DFT results

When ordered Ta0.5Nb0.5As in Imm2, orthorhombic ((100) plane strained biaxially by +1.6%) is calculated with r2SCAN, the strain energy Es is 7.289 meV atom⁻¹ and the mean in-plane stress (negative in compression) is 4.230 GPa.